Computed values

When Ni₃MoO₁₀Te₂ in P2₁2₁2₁, #19 is calculated with r2SCAN+U, the density ρ is 5.11 g/cm³ and the formation energy ΔEcp relative to the most competing phases is -2 meV atom⁻¹.

We ran r2SCAN on MoTaC₂ in R-3m, #166 and found that its density ρ is 11.63 g/cm³, its formation energy ΔEcp relative to the most competing phases is 157 meV atom⁻¹, its E_coh per atom is 7.47 eV per atom and its electronic DOS g(EF) is 0.43 per eV per atom.

When VMn₂Mg₃O₆ in C2, #5 is calculated with r2SCAN+U, the density ρ is 4.56 g/cm³ and the formation energy ΔEcp relative to the most competing phases is 36 meV atom⁻¹.

When CaO2 in Pnma is calculated with r2SCAN, the density ρ is 3.15 g/cm³, the formation energy ΔEcp relative to the most competing phases is 30 meV atom⁻¹ and the E_coh per atom is 4.72 eV per atom. When CaO2 (I4/mmm) is measured, the density is 3.23 g/cm³.

When CrPtCs₄Se₄ in P2₁, #4 is calculated with PBE, the density ρ is 5.22 g/cm³, the formation energy ΔEcp relative to the most competing phases is 60 meV atom⁻¹ and the E_coh per atom is 3.13 eV per atom.

When Li₂Na₂TeO₅ in C2/m, #12 is calculated with r2SCAN+rVV10, the density ρ is 4.01 g/cm³, the formation energy ΔEcp relative to the most competing phases is 45 meV atom⁻¹ and the E_coh per atom is 4.03 eV per atom.

We ran r2SCAN on Hf2Ru3Si in P63/mmc and found that its density ρ is 12.14 g/cm³, its formation energy ΔEcp relative to the most competing phases is 195 meV atom⁻¹, its E_coh per atom is 6.70 eV per atom and its electronic DOS g(EF) is 0.62 per eV per atom.

When Bi₂HgRa₂ in Cmc2₁, #36 is calculated with r2SCAN+rVV10, the density ρ is 8.46 g/cm³, the E_coh per atom is 2.64 eV per atom and the electronic DOS g(EF) is 0.01 per eV per atom.

We ran r2SCAN on Cd₂SiO₄ (cadmium orthosilicate) in Fddd, #70 and found that its density ρ is 6.01 g/cm³, its formation energy ΔEcp relative to the most competing phases is -13 meV atom⁻¹ and its E_coh per atom is 4.67 eV per atom.

When CsCoP in P4/nmm is calculated with r2SCAN+rVV10, the density ρ is 4.25 g/cm³, the formation energy ΔEcp relative to the most competing phases is -1 meV atom⁻¹, the E_coh per atom is 3.60 eV per atom and the electronic DOS g(EF) is 0.46 per eV per atom.

When VF₃ (vanadium trifluoride) in Pm-3m, #221 is calculated with r2SCAN, the density ρ is 3.15 g/cm³, the formation energy ΔEcp relative to the most competing phases is 38 meV atom⁻¹, the E_coh per atom is 5.07 eV per atom and the electronic DOS g(EF) is 0.81 per eV per atom. When VF3 (R-3c) is measured, the cohesive energy is 5.09 eV per atom (heats of formation). When VF3 (rhombohedral, R-3c) is measured, the density is 3.46 g/cm³ (X-ray).

When Cu(AsF6)F in Imma is calculated with r2SCAN, the density ρ is 3.58 g/cm³ and the E_coh per atom is 3.56 eV per atom.

When CaSO₄ (anhydrous calcium sulfate) in P-43m, #215 is calculated with r2SCAN, the density ρ is 2.86 g/cm³, the formation energy ΔEcp relative to the most competing phases is 153 meV atom⁻¹ and the E_coh per atom is 4.97 eV per atom. Measurements on CaSO4 (Cmcm) find a cohesive energy of 2887.8 kJ/mol (298.15 K, enthalpy of atomisation at 298 K). Measurements on CaSO4 (anhydrite, Cmcm) find a density of 2.93 g/cm³ (given as specific gravity).

We ran r2SCAN+D3 on AuI (aurous iodide) in P4₂/ncm, #138 and found that its density ρ is 8.32 g/cm³. When AuI (P42/ncm) is measured, the density is 8.25 g/cm³ (tetragonal).

When CaI2 in Pnnm is calculated with r2SCAN+rVV10, the density ρ is 4.02 g/cm³, the formation energy ΔEcp relative to the most competing phases is 34 meV atom⁻¹ and the E_coh per atom is 3.52 eV per atom. Experimentally, CaI2 (P-3m1) has a density of 3.96 g/cm³ (288 to 298 K) and a cohesive energy of 227.5 kcal/mol (298 K).

We ran r2SCAN on RbFe2F6 in Imma and found that its density ρ is 3.68 g/cm³, its E_coh per atom is 4.40 eV per atom and its electronic DOS g(EF) is 0.64 per eV per atom.

We ran r2SCAN on MgBe4B3 in P4/mmm and found that its density ρ is 2.25 g/cm³, its E_coh per atom is 4.44 eV per atom and its electronic DOS g(EF) is 0.20 per eV per atom.

When KCuMnS3 in Cmcm is calculated with r2SCAN, the density ρ is 3.51 g/cm³, the formation energy ΔEcp relative to the most competing phases is 33 meV atom⁻¹, the E_coh per atom is 3.67 eV per atom and the electronic DOS g(EF) is 0.29 per eV per atom.

When Ag₂Ho₃F₁₁ in Pm, #6 is calculated with r2SCAN, the density ρ is 6.77 g/cm³.

When SrAuGe3 in I4mm is calculated with r2SCAN, the density ρ is 7.69 g/cm³, the formation energy ΔEcp relative to the most competing phases is 47 meV atom⁻¹, the E_coh per atom is 3.78 eV per atom and the electronic DOS g(EF) is 0.25 per eV per atom.

When Bi₄In₂Pd₃ in P4/mmm, #123 is calculated with r2SCAN, the density ρ is 10.66 g/cm³, the formation energy ΔEcp relative to the most competing phases is 40 meV atom⁻¹, the E_coh per atom is 3.20 eV per atom and the electronic DOS g(EF) is 0.40 per eV per atom.

We ran r2SCAN+D4 on AgLi₃Te₄F₂₀ in I-4, #82 and found that its density ρ is 4.33 g/cm³ and its formation energy ΔEcp relative to the most competing phases is 10 meV atom⁻¹.

When OsW₂Ta in P4₂/mmc, #131 is calculated with r2SCAN, the density ρ is 19.19 g/cm³, the E_coh per atom is 8.10 eV per atom and the electronic DOS g(EF) is 0.78 per eV per atom.

We ran r2SCAN on ZnNi₂LaSi in I4mm, #107 and found that its density ρ is 6.89 g/cm³, its E_coh per atom is 4.41 eV per atom and its electronic DOS g(EF) is 0.804 per eV per atom.